Computed values

When melt-quenched amorphous Ge₂₄As₁₄Sb₆Te₅₆ (at.%) is calculated with r2SCAN with HSE06's shift (remark: a learned potential made the glass; this method failed a lab check: Tauc gap, between like materials), the calculated E_Tauc is 0.661 eV.